Calculated properties

Within r2SCAN+rVV10, MoF6 adsorbed on a free monolayer of h-BN (coverage 0.74 per nm², intact) is found to have a smallest interatomic distance between non-bonded adsorbate Mo and surface B atoms of 3.93 Å and a largest adsorption-induced change in Mo-F bond length of 0.004 Å.